First-principles data

We ran GGA-PBEsol on tetragonal ZnMgO2 in No. 129 (uniaxial strain ∥ [100]: +1.5%) and found that its lowest ω_opt(Γ) (< 0 if imaginary) is 121.0 cm-1, its average lattice thermal conductivity at 300 K is 12.56 W/m·K, its lattice thermal conductivity perpendicular to the c axis at 300 K is 13.81 W/m·K, its κL,c(300 K) is 10.07 W/m·K and its mean phonon thermal conductivity κph at 300 K, excluding phonon-isotope scattering is 12.74 W/m·K. We ran GGA-PBEsol on YScSb2 in R-3m and found that its θD from elastic constants is 280.9 K. We ran GGA-PBEsol on cubic Sn2Pd in No. 225 and found that its frequency of the highest optical mode at Γ in the computed cell is 167.4 cm-1. We ran SevenNet-0 (machine-learned potential) on cubic SrSiF6 (strontium fluorosilicate) in No. 225 and found that its enthalpy of formation is -3.47 eV/atom. When tetragonal SnIrSc2 in No. 123 is calculated with GGA-PBEsol, the elastic constant C33 is 133.1 GPa, the elastic constant C44 is 37.77 GPa, the direction-averaged Drude plasma frequency is 3.903 eV, the in-plane Drude plasma frequency is 3.521 eV, the unscreened plasma frequency along c is 4.572 eV and the ρ × λ (directional average) is 16.05 10⁻¹⁶ Ω m². We ran r²SCAN on C54 titanium disilicide in No. 70 and found that its electron-phonon resistivity at 300 K is 11.1 μΩ cm. In the lab, TiSi2 (Fddd) shows a resistivity of 16.9 μΩ cm (orthorhombic). When ScInN2 in R-3m (at 10 GPa) is calculated with PET-OMAD-S (machine-learned potential), the atomic volume is 11.3 Å³ per atom. We ran GGA-PBEsol on tetragonal CdCa2Sr in No. 99 and found that its lowest ω_opt(Γ) (< 0 if imaginary) is 76.97 cm-1, its phonon resistivity ρph perpendicular to c at T = 300 K is 26.14 μΩ cm, its phonon contribution to the c-axis resistivity at 300 K is 22.98 μΩ cm, its total EPC strength λ is 0.266 and its mean free path of electrons at 300 K is 7.901 nm.